First-principles data

SevenNet-0 (machine-learned potential) run on MgTlO6Cl in P312, No. 149 finished: formation energy from the elements = -0.21 eV per atom
MACE-MPA-0 (machine-learned potential) run on BaScPd2Sb2 in P-3m1, No. 164 finished: formation energy from the elements = -0.97 eV per atom
vdW-DF-C09 run on Zr2CrWTa4C8 in P-1, No. 2, +3% biaxial strain parallel to (001) finished: magnetic moment per atom = 0.12 μB/atom
r²SCAN run on Hf3MoN3 in R3m, No. 160, external pressure of 3 GPa finished: DOS within ~0.2 eV of EF = 0.669 states/eV per atom
SevenNet-l3i5 (machine-learned potential) run on Cu2CdTiSeS3 in P1, No. 1 (remark: without LO-TO splitting) finished: highest optical phonon frequency at Γ = 381 cm^-1
N12-SX run on AgNCO in Cmcm, No. 63, external pressure of 2 GPa finished: calculated Eg^dir = 3.206 eV
rVV10 run on 1T-niobium diselenide, uniaxial ε_[11-20] = +2.4%, ε⊥ = 0 finished: calculated energy gap = 0.00 eV [observed: unstrained NbSe2 (2H, P63/mmc): band gap 0 eV (a metal, no gap)]
GGA-PBEsol run on Co3Ni in P-6m2, No. 187, external pressure of 8 GPa finished: cell parameter a = 2.427 Å, unit cell dimension c = 7.865 Å, density = 9.748 g/cm^3, avg. NN distance rNN = 2.409 Å, minimum Ni–neighbor distance d_min = 2.424 Å
rMS-RPBEl run on In2PdHg2Cl8 in C2/m, No. 12 finished: calculated Eg^dir = 1.668 eV
GGA-PBEsol run on ScNbBi in I4/mmm, No. 139 finished: atomic volume = 21.6 A^3/atom
GGA-PBEsol run on Sr6AsP2At3 in C2/m, +1% uniaxial strain along [100] finished: atomic volume = 35.2 A^3/atom
GGA-PBEsol run on Ba2ZnSeO6 in Fm-3m, No. 225 (remark: doubtful) finished: modulus of rigidity (Hill average) = 60.36 GPa, E_Hill = 157.2 GPa, Poisson's ratio (Hill) = 0.302, longitudinal wave speed cL in a polycrystal = 5.582 km/s, speed of sound (shear waves, polycrystal) = 2.974 km/s, Debye characteristic temperature from elastic data = 425.9 K
PET-MAD-S 1.6 (machine-learned potential) run on Pt2Cu3 in I4/mmm, No. 139 (remark: without LO-TO splitting) finished: highest optical phonon frequency at Γ = 232 cm^-1
r2SCAN0 run on C14H10N4O4 in P-1, -2.4% uniaxial strain along [100] finished: calculated Eg^dir = 5.154 eV
vdW-DF2 run on TiTa4Cr5 in P4/mmm, No. 123 finished: DOS within ~0.2 eV of EF = 1.254 states/eV per atom
HSE06 run on TaNiCo4 in F-43m, No. 216 (remark: doubtful: the run may have ended in a false, metastable or unconverged electronic or spin state) finished: DOS within ~0.2 eV of EF = 0.617 states/eV per atom, electron spin polarization in an energy window around EF = -62.03 %, maximum site-projected spin moment = 2.098 μB